Simulation summary

compound; case; functional; remark; result
inward diffusion of B at the Cu(111) surface; 2.0 B atoms/nm², from its most stable site up to 2.15 Å deep to that 2.15 to 4.3 Å deep; r2SCAN+rVV10 on rescaled rev-vdW-DF2 geometries; not checked against measurements; overall classical barrier height (ZPE excluded) 1.41 eV
Cl-terminated Si(001)-(2×1) with one subsurface P atom directly below the reaction site; "reaction SiH4(g) + Cl* → H* + SiH3Cl(g) (exchange with a surface group; the two bonds swap partners) at a surface Si atom, 2.36 nm² slab cell"; HSE06-D3(BJ)//r2SCAN+rVV10; "not checked against measurements; includes a rearrangement after desorption; its electronic state is in doubt"; overall barrier height, largest energy difference between any state and a later, higher one, counting desorption 1.56 eV
migration of the N atom deeper into tetragonal MoSi2 at its Si-terminated (112) surface; 4.8 N/nm² (4/cell), weakest-bound adatom, surface → subsurface (≤ 2.15 Å deep), most stable site of each, rest on the surface; rev-vdW-DF2; not checked against measurements; "overall classical barrier height (ZPE excluded) 2.02 eV; ZPE correction to the activation energy -0.03 eV; preexponential factor A at 300 °C 9.6e+12 s⁻¹"
F diffusing outward at the Rh(111) surface; 1.8 F atoms/nm², from its most stable site 2.15 to 4.3 Å deep to that on the surface; BEEF-vdW on rescaled rev-vdW-DF2 geometries; "not checked against measurements; metastable, as a structure with a displaced host atom lies lower; a lower minimum on the inner side makes the barrier from there higher; the saddle leads to a state with a displaced host atom"; overall classical barrier height (ZPE excluded) 1.41 eV
hydroxylated m-ZrO2(-111) [4.5 bridging OH nm⁻²]; etch step *Zr + *OH + HF(g) + HF(g) → *Zr-F + HF(g) + H2O(g) (HF turning OH into H2O, with a second HF as the proton's relay), lateral cell area of 1.33 nm²; RPBE//r2SCAN+rVV10; "not checked against measurements; no saddle was found; the barrier from the intact adsorbed state is unknown"; maximum energy climb along the path through desorption, from any state to a later one 1.05 eV
inward diffusion of C at the Si-terminated NbSi2(10-12) surface; 1.0 C atoms/nm², from its most stable site on the surface to that up to 2.15 Å deep; r2SCAN+rVV10 on rescaled rev-vdW-DF2 geometries; not checked against measurements; overall classical barrier height (ZPE excluded) 1.28 eV
Si(111), with one H on each top Si atom; etch step (*Si)3Si• + Br2(g) → (*Si)3SiBr + Br(g) (the dangling bond taking Br from Br2), 1.15 nm² cell; HSE06-D3(BJ)//r2SCAN+rVV10 with a ωB97M-V cluster correction; "r2SCAN+rVV10 missed its lab check on barriers; a lower path may exist; its electronic state is in doubt; no saddle was found; semilocal DFT tends to lower or remove radicals' barriers"; overall activation barrier including desorption (largest uphill energy difference from any state to a later one) 0.29 eV
outward hopping of H at the Si termination of NiSi2(111); initial state: most stable subsurface site down to 2.58 Å, final state: most stable surface site, 2.0 H atoms nm⁻²; rev-vdW-DF2; not checked against measurements; "overall classical barrier height (ZPE excluded) 0.28 eV; ZPE correction to the activation energy -0.08 eV; preexponential factor A at 300 °C 1.2e+13 s⁻¹"
silanol-terminated alpha-cristobalite SiO2 (101) surface, 4.9 OH nm⁻², all single silanols; "etch step (*O)2(*S)SiF + HF(g) + H2O(g) → (*O)(*S)SiF2 + *OH + H2O(g) (HF breaking the Si-O back bond, with H2O as the proton's relay; S in place of one of the site's O neighbours), lateral cell area of 1.63 nm²"; ωB97M-V//r2SCAN+rVV10; "r2SCAN+rVV10 missed its lab check on barriers; a better way to the gas may need less"; maximum energy climb along the path through desorption, from any state to a later one 1.22 eV
(-111) surface of hydroxylated monoclinic HfO2, 2.3 bridging and 2.3 terminal OH/nm²; etch step *Hf + *OH + HF(g) + H2O(g) → *Hf-F + H2O(g) + H2O(g) (HF turning OH into H2O, with H2O as the proton's relay), lateral cell area of 1.31 nm²; RPBE//r2SCAN+rVV10; "not checked against measurements; a better way to the gas may need less; no saddle was found; the barrier from the intact adsorbed state is unknown"; maximum energy climb along the path through desorption, from any state to a later one 1.08 eV
H-covered Ge(111); reaction SiH3(g) + H* → SiH4(g) (abstraction by a radical) at a surface Ge atom, 1.25 nm² cell; r2SCAN+rVV10; "this method missed its lab check on barriers; its electronic state is in doubt; no saddle was found; the barrier from the intact adsorbed state is unknown"; overall barrier height, largest energy difference between any state and a later, higher one, counting desorption 0.15 eV
(110) surface of tantalum carrying 0.8 Cl per nm² on the terrace; etch step *TaCl3 + *Cl → TaCl4(g) (the Ta is an adatom, and takes Cl from the terrace), lateral cell area of 1.23 nm²; r2SCAN+rVV10; "not checked against measurements; a higher saddle may lie on the way; the open-shell product is less sure"; maximum energy climb along the path through desorption, from any state to a later one 5.85 eV